Simulation summary

## vacant O site near the boundary between non-crystalline Al2O3 and non-crystalline InGa3Zn2O8, 1.1 Å from interface 1 on the amorphous InGa3Zn2O8 side
HSE06 results
remark: one site in one model; shallow levels aren't counted; a lower structure may be missing
charge state stable throughout the band gap of amorphous InGa3Zn2O8: 2 e